First-principles data

Within HISS, Ga<sub>4</sub>HgAs<sub>4</sub>S in R3m is found to have a theoretical E<sub>gap</sub> of 1.57 eV.
ScHfN2 in P63/mmc was studied in hybrid DFT (HSE06), where its theoretical E<sub>gap</sub> equals 0.00 eV.